r2SCAN run on MoPt2-type VPt₂ (remark: without LO-TO splitting) finished: highest zone-center phonon = 230 cm-1
PET-OMat-S (machine-learned potential) run on Bi2S3, sheet (remark: without LO-TO splitting) finished: highest zone-center phonon = 255 cm-1
MACE-MPA-0 (machine-learned potential) run on stannite Cu₂HgSiTe₄, (001)-plane biaxial strain: -2.4% (remark: without LO-TO splitting) finished: highest zone-center phonon = 328 cm-1
r2SCAN run on monoclinic NaOH [P21/m], -2% biaxial strain in the (001) plane (remark: without LO-TO splitting) finished: highest zone-center phonon = 3810 cm-1